Computed values

Formula, Space group, Functional, r.m.s. velocity on the Fermi surface [10⁵ m/s], Plasma frequency ωp along a [eV], Plasma energy along the b direction [eV], Plasma frequency along the c axis [eV]
orthorhombic LuNiAl2, No. 63, r2SCAN, 5.47, 5.09, 3.95, 3.33
orthorhombic Cu2PSe3, No. 44, r2SCAN, 4.77, 4.80, 0.95, 0.91
Ca2Pd3Au, R-3m, r2SCAN, 5.94, 3.90, 3.90, 4.89
orthorhombic ThFe2Al10, No. 63, r2SCAN, 3.47, 1.77, 2.20, 2.13